Simulation summary

SnSi3C4 (space group Amm2) | PBE+D3 | theoretical Eg 0.9 eV